When a neutral Rb-site vacancy (next to 6 S) in rubidium iron sulfide Rb4Fe2S5 (P-1, #2) (44-atom cell, chemical potentials of the pure elements) is calculated with HSE06 (remark: not the ground state; doubtful: it includes the strain energy of another functional's geometry), the defect formation energy is 2.69 eV.

We ran AM05 on a neutral Zn-site vacancy (next to 8 La, 2 Pt and 4 Zn) in La-Pt-Zn compound La6PtZn5 (C2/m, #12) (36-atom cell, chemical potentials of the pure elements) (remark: doubtful: it includes the strain energy of another functional's geometry) and found that its defect formation energy is 1.14 eV.

When neutral antisite Bi on the Sc sublattice in Sc-Sn-Bi compound Sc2Sn3Bi (I41/amd, #141) (24-atom cell, chemical potentials of the pure elements) is calculated with r²SCAN, the defect formation energy is 2.88 eV.

We ran PBEsol on a neutral As-on-C antisite (next to 6 Zr) in ZrNbCAs (P-3m1) (32-atom cell, from the pure elements) and found that its defect formation energy is 1.76 eV.

When neutral antisite Pd on the Al sublattice (4-fold site) in La-Pd-In-Al compound La2Pd4InAl3 (C222, #21) (30-atom cell, chemical potentials of the pure elements) is calculated with SevenNet-0 (machine-learned potential) (remark: doubtful: it relaxed to a cell whose proportions differ from the given one's by over 8%), the defect formation energy is -0.05 eV.

We ran LDA on a neutral Ag vacancy (site 2 of 2) in PdAg2 (Pnma) (36-atom cell, Pd-rich) (remark: doubtful: it includes the strain energy of another functional's geometry) and found that its defect formation energy is 1.67 eV.

When neutral antisite Ga on the In sublattice (site 1 of 4) in As1 Ga2 In4 N5 (P1, #1) (24-atom cell, chemical potentials of the pure elements) is calculated with HSE06 (remark: doubtful: it includes the strain energy of another functional's geometry), the defect formation energy is -0.90 eV.

We ran r2SCAN-L on neutral antisite Sn on the Te sublattice (next to 1 Sn and 2 Zr) in zirconium tin telluride ZrSnTe4 (Imma, #74) (24-atom cell, chemical potentials of the pure elements) (remark: doubtful: it includes the strain energy of another functional's geometry) and found that its defect formation energy is 0.79 eV.